Simulation summary

Crystal & Space group & Method & Result \\
\hline
Pt$_4$Pd$_3$Rh & Immm, no. 71 & DFT (r2SCAN) & electrons per atom (filled shells, Rh 4d) 8.2; band centre from the Fermi level (filled shells, Rh 4d) -2.39 eV; electrons per atom (filled shells, Pd 4d) 9.2; band centre from the Fermi level (filled shells, Pd 4d) -2.71 eV; electrons per atom (filled shells, Pt 5d) 8.9; band centre from the Fermi level (filled shells, Pt 5d) -3.35 eV \\
GdLaCs$_2$O$_4$ & P$\bar{3}$m1, no. 164 & DFT (r2SCAN) & field gradient Vzz (Cs) -21.8 ×10²¹ V/m²; field gradient's asymmetry (Cs) 0.00; quadrupole coupling size (Cs) 1.81 MHz; highest NQR line (Cs) 0.388 MHz; field gradient Vzz (La) 16.4 ×10²¹ V/m²; field gradient's asymmetry (La) 0.00 \\
CoSi$_4$ & I4/mmm, no. 139 & DFT (r2SCAN) & bulk modulus 155 GPa \\
CrTiGe & Pnma, no. 62 & DFT (r2SCAN) & largest spin moment within a sphere 2.64 μB; best other order less best altermagnet -410 meV per magnetic atom \\
TiZrCSe & P6$_3$mc, no. 186 & DFT (r2SCAN) & nearest neighbours (Ti–C) 2.21 Å; nearest neighbours (Zr–C) 2.31 Å; nearest neighbours (Ti–Se) 2.65 Å \\
HgCu$_2$GeSeS$_3$ & Cm, no. 8 & DFT (r2SCAN) & electrons per atom (filled shells, Cu 3d) 9.8; band centre from the valence band top (filled shells, Cu 3d) -1.90 eV; electrons per atom (filled shells, Hg 5d) 10; band centre from the valence band top (filled shells, Hg 5d) -7.33 eV; electrons per atom (filled shells, Ge 4s) 1.3; band centre from the valence band top (filled shells, Ge 4s) -10.67 eV \\
Co$_3$FeLa$_2$Si$_4$ & P$\bar{4}$m2, no. 115 & DFT (r2SCAN) & electrons per atom (filled shells, Co 3d) 7.9; band centre from the Fermi level (filled shells, Co 3d) -2.09 eV; electrons per atom (filled shells, Si 3p) 3.0; band centre from the Fermi level (filled shells, Si 3p) -3.23 eV \\
MoAlSb & I4mm & DFT (r2SCAN) & permittivity at 633 nm (ε1) 35; permittivity at 633 nm (ε2) 15 \\
Sc2Cr2C3 & C2/m & DFT (r2SCAN) & energy of formation -0.44 eV per atom \\
TaHfSb & I4/mmm, no. 139 & DFT (r2SCAN) & volume 20.8 Å³ per atom \\
Rh$_3$Co$_3$Nb$_2$ & Pmmm, no. 47 & DFT (r2SCAN) & permittivity at 633 nm (ε1) 14; permittivity at 633 nm (ε2) 50 \\
MnCuRb$_2$I$_6$ & Cm, no. 8 & r2SCAN+U+rVV10 & quadrupole coupling size (Mn) 28.6 MHz; highest NQR line (Mn) 8.55 MHz \\
PrLuO3 & Pnma & DFT (r2SCAN) & mean electron mass 1.80 electron masses \\
PdV$_6$Ge & Pm$\bar{3}$, no. 200 & DFT (r2SCAN) & states at the Fermi level 1.15 per eV per atom \\
KPuTiO6 & P-31c & hybrid DFT (HSE06) & theoretical least direct gap 3.13 eV \\
GaRhCoSc & F$\bar{4}$3m, no. 216 & DFT (r2SCAN) & mean Bader basin volume (Sc) 9.4 Å³; mean Bader basin volume (Co) 14.2 Å³; mean Bader basin volume (Rh) 19.2 Å³; mean Bader basin volume (Ga) 13.6 Å³ \\
Ag3(AsF6)Cl2 & C2/m & r2SCAN with spin–orbit coupling & valence spin splitting 0.00 meV; valence spin splitting coefficient α 0.00 eV Å; conduction spin splitting 0.00 meV; conduction spin splitting coefficient α 0.00 eV Å \\
AgLaSr$_2$Te$_4$ & P2/m, no. 10 & r2SCAN+rVV10 & volume 34.3 Å³ per atom \\
RaLaCuS3 & Cmcm & r2SCAN+rVV10 & volume 25.6 Å³ per atom \\
CuAgZnGa & P4mm & DFT (r2SCAN) & reflectance (450 nm) 78 %; reflectance (550 nm) 78 %; reflectance (633 nm) 76 %; reflectance (650 nm) 76 % \\
AuKS$_3$ & C2/c, no. 15 & r2SCAN+rVV10 & theoretical least direct gap 2.20 eV; theoretical band gap with spin-orbit coupling 2.01 eV \\
Au$_3$Cu & P4/mmm, no. 123 & DFT (r2SCAN) & shear modulus 23.5 GPa; Young's modulus 67.2 GPa; Poisson ratio 0.43; density 16.9 g/cm³; hydrostatic bulk modulus 154 GPa; universal anisotropy index 1.3 \\
Y5IrPd4 & P4/mmm & DFT (r2SCAN) & resistivity times mean free path along worst axis 13.9 ×10⁻¹⁶ Ω m² \\
HfCdNa$_2$O$_4$ & P2/m, no. 10 & hybrid DFT (HSE06) & theoretical band gap 3.85 eV \\